compound  case  functional  remark  pre-reaction complex (PRC) formation energy from the free gas molecule and the empty glass host [eV]
amorphous SiO₂ (densified)  reaction Si-O + HF → Si-F + H-O of one molecule with one Si-O bond, representative scissile bond of 1.62 Å, attacked Si center 4-fold coordinated by O, departing O 2-fold by Si with a bond angle of 139°  r2SCAN+rVV10  not checked against measurements; the glass is a bond-switching model  -0.08
PSG with a 1:8 P:Si atomic ratio (modeled as Si₃₂P₄O₇₄)  reaction Si-O + NH3 → Si-NH2 + H-O of one molecule with one Si-O bond, for one reaction site picked to give a low-energy transition state, where O joining 1 P and 1 Si at 153° is displaced from Si bonded to 4 O, breaking a 1.65 Å bond  PBE0-D3(BJ) on r2SCAN+rVV10 geometries  not checked against measurements; the glass is a bond-switching model  -0.59